Computed values

| crystal | symmetry | case | method | result |
|---|---|---|---|---|
| open-framework elemental silicon (Si24) | - | at 600 K | DFT-r2SCAN | median speed (heat carriers along the worst direction) 3.3 km/s; median lifetime (heat carriers along the worst direction) 41 ps |
| monoclinic Y4N2S3 | C2/m, No. 12 | at 600 K | DFT-r2SCAN | median speed (heat carriers along the worst direction) 2.1 km/s; median lifetime (heat carriers along the worst direction) 8.2 ps |
| orthorhombic potassium aurate(III) (KAuO2) | Pmmm, No. 47 | at 300 K | DFT-r2SCAN | median speed (heat carriers along the worst direction) 1.3 km/s; median lifetime (heat carriers along the worst direction) 4.6 ps |
| tetragonal Ba2MnO4 | I4/mmm, No. 139 | at 300 K | r2SCAN+U | median speed (heat carriers along the worst direction) 2.2 km/s; median lifetime (heat carriers along the worst direction) 11 ps |
| trigonal MgAs2O6 | P-31m, No. 162 | at 300 K | DFT-r2SCAN | median speed (heat carriers along the worst direction) 2.6 km/s; median lifetime (heat carriers along the worst direction) 14 ps |
| hexagonal WMo3Te2S6 | P-6m2, No. 187 | at 300 K | r2SCAN+rVV10 | median speed (heat carriers along the worst direction) 1.5 km/s; median lifetime (heat carriers along the worst direction) 180 ps |
| Ba2FeO3F | P4/nmm | at 300 K | r2SCAN+U | median speed (heat carriers along the best direction) 2.0 km/s; median lifetime (heat carriers along the best direction) 7.8 ps |
| orthorhombic CsHoCoSe3 | Cmcm, No. 63 | at 300 K | r2SCAN+rVV10 | median speed (heat carriers along the best direction) 1.3 km/s; median lifetime (heat carriers along the best direction) 10 ps |